Computed values

corundum (Al₂O₃), O-site Cl next to Al-site Y, in its lowest form at each charge by HSE06 (remark: the supercell may bias an open shell's anisotropy; not checked against measurements) => change in formation energy at a hydrostatic volume change of -1.5% (charge +2, Fermi level at the valence band top) 597 meV, change in formation energy at a hydrostatic volume change of +1.5% (charge +2, Fermi level at the valence band top) -586 meV, change in formation energy at -2% biaxial strain in the (001) plane (charge +2, Fermi level at the valence band top) 1531 meV, change in formation energy at +2% biaxial strain in the (001) plane (charge +2, Fermi level at the valence band top) -1110 meV, change in formation energy at -1% strain under uniaxial stress along [100] in the most favourable orientation (charge +2, Fermi level at the valence band top) 218 meV, change in formation energy at +1% strain under uniaxial stress along [100] in the most favourable orientation (charge +2, Fermi level at the valence band top) -212 meV